DFT results

1. ZnCd4SeTe4 (space group Cm, #8): PET-MAD-S 1.6 (machine-learned potential) G_Hill 15.12 GPa, Hill-averaged Young's modulus 40.39 GPa, νH 0.336, polycrystalline longitudinal sound velocity 3.285 km s⁻¹, transverse sound velocity vt of the polycrystalline aggregate 1.635 km s⁻¹, elastic-constant Debye temperature TD 171.3 K
2. CoTeBr (space group P3m1, #156): rev-vdW-DF2 G_Hill 16.41 GPa, Hill-averaged Young's modulus 42.31 GPa, second-order elastic constant C11 108.8 GPa, second-order elastic constant C12 35.95 GPa, second-order elastic constant C13 15.04 GPa
3. MgNi6As4 (space group P-6m2): PET-OMat-S (machine-learned potential) G_Hill 32.93 GPa, Hill-averaged Young's modulus 91.42 GPa, second-order elastic constant C11 195.1 GPa, second-order elastic constant C12 120.8 GPa, second-order elastic constant C13 105.1 GPa, second-order elastic constant C33 178.5 GPa
4. Ga3As2Se (space group P-3m1, #164): SevenNet-l3i5 (machine-learned potential) G_Hill 19.83 GPa, Hill-averaged Young's modulus 53.70 GPa, second-order elastic constant C11 84.07 GPa, second-order elastic constant C12 49.12 GPa, second-order elastic constant C13 48.91 GPa, second-order elastic constant C33 90.95 GPa